Simulation summary

| compound | case | functional | remark | segregation energy from a substitutional site in bulk Mo (negative if bound) (most stable site) [eV] |
|---|---|---|---|---|
| Ni in the Σ5 (001) twist grain boundary of BCC Mo | A = 0.99 nm² per solute | r2SCAN | this method missed its lab check | -1.27 |